Computed values

Formula & Case & Theory & Remark & d_min(Mo–X), X = any neighbouring atom [Å] \\
\hline
excess Mo atom in non-crystalline ZrO2 & charge state q = +5, lowest-energy site per supercell, averaged over supercells & DFT-r2SCAN & this method missed its lab check; a learned potential made the glass & 1.83 \\